Task: estimate the PBEsol result for Ti₂Ru₃Bi₂ (R3m).
Answer: average volume per atom 17.5 Å³/atom

Q: What does PET-OMat-S (machine-learned potential) give for ZnAlSbS (R3m)?
A: The enthalpy of formation is -0.43 eV atom⁻¹.

Task: estimate the PBEsol result for Mo5NbRh2 (P-4m2).
Answer: calculated band gap 0.00 eV

Task: estimate the LDA result for CsNaMoCl6 (P312).
Answer: density of electronic states g(E) within roughly 0.2 eV on either side of the Fermi level 0.820 states/eV per atom, DOS spin polarization near E_F 100 % and maximum atom-resolved spin moment 1.819 Bohr magnetons

Task: estimate the SG4 result for Al₂GaB₆ (R3̄m).
Answer: average volume per atom 8.7 Å³/atom

Q: What does r2SCAN give for InMnVH₆ (P312) (remark: doubtful: the cell isn't fully relaxed)?
A: The enthalpy of formation is 0.16 eV atom⁻¹.

Task: estimate the HSE06 result for YSc₂AlN₄ (R3̄m) (remark: without LO-TO splitting).
Answer: highest optical phonon frequency at Γ 704 cm-1

Task: estimate the MACE-MPA-0 (machine-learned potential) result for Sr₂AgGa (Amm2) (remark: doubtful: it relaxed to a cell whose proportions differ from the given one's by over 8%).
Answer: average volume per atom 31.6 Å³/atom

Q: What does HSE06 give for Ti₄AsSiN₂ (P6̄m2)?
A: The calculated band gap is 0.00 eV.

Q: What does r2SCAN give for AgCuCdSnSeS₃ (P1) (+3% biaxial strain in the (010) plane)?
A: The calculated lowest direct bandgap is 0.178 eV.

Task: estimate the v2-sregTM result for GdCoGe3 (Fmm2).
Answer: magnetic moment 1.38 μ_B/atom

Q: What does PET-OMAD-S (machine-learned potential) give for antiperovskite Sc₃AlC?
A: The aggregate compressional wave velocity V_P is 7.981 km/s, the transverse acoustic velocity v_T in polycrystalline form is 5.027 km/s and the Θ_D (elastic) is 630.5 K.

Task: estimate the PBEsol result for Cd2MnTe3 (P63mc) (remark: not the ground state).
Answer: enthalpy of formation -0.21 eV atom⁻¹

Task: estimate the PBEsol result for HfZr₃B₄ (Cm).
Answer: lowest optical phonon frequency at Γ (imaginary shown as negative) 135.7 cm-1

Q: What does HSE06+D3(BJ) give for SOCl2 (P21/m) (at 1 GPa) (remark: without LO-TO splitting)?
A: The highest optical phonon frequency at Γ is 1273 cm-1.

Q: What does MACE-MPA-0 (machine-learned potential) give for Zr₅Hg (P4/mmm)?
A: The G_Hill is 27.26 GPa, the Hill-averaged Young's modulus is 74.46 GPa, the c11 is 139.8 GPa, the c12 is 50.92 GPa, the c13 is 86.00 GPa and the c33 is 105.8 GPa.

Task: estimate the MS0 result for RuPtP (F4̄3m).
Answer: density of electronic states g(E) within roughly 0.2 eV on either side of the Fermi level 0.307 states/eV per atom and average v_F 9.404 10⁵ m/s

Q: What does MACE-MPA-0 (machine-learned potential) give for PbGaAlS₄ (P4/nbm) (remark: without LO-TO splitting)?
A: The highest optical phonon frequency at Γ is 441 cm-1.

Task: estimate the LDA result for WCoPt (Imm2) (+2% uniaxial strain along [010]).
Answer: density of electronic states g(E) within roughly 0.2 eV on either side of the Fermi level 0.798 states/eV per atom, average v_F 4.024 10⁵ m/s, strain energy 3.597 meV/atom and uniaxial stress (tension positive) 4.475 GPa

Task: estimate the PBE0-1/3 result for Cu₂SiS₃ (Cmc2₁) (-3% biaxial strain in the (001) plane).
Answer: average volume per atom 17.1 Å³/atom

Q: What does MS0 give for BaNi₂Pb₂O₇ (I4/mmm) (remark: not the ground state)?
A: The density of electronic states g(E) within roughly 0.4 eV on either side of the Fermi level is 0.239 states/eV per atom, the DOS spin polarization near E_F is 7.32 % and the maximum atom-resolved spin moment is 0.565 Bohr magnetons.

Task: estimate the PBEsol result for Ti3Si (Pm-3m) (remark: doubtful).
Answer: average v_F 2.138 10⁵ m/s

Q: What does PET-OMAD-S (machine-learned potential) give for Sr₃CaSe₄ (Pm3̄m)?
A: The transverse acoustic velocity v_T in polycrystalline form is 2.528 km/s and the Θ_D (elastic) is 273.0 K.

Task: estimate the HSE06 result for SrPbSn₂O₆ (Imm2).
Answer: enthalpy of formation -1.86 eV atom⁻¹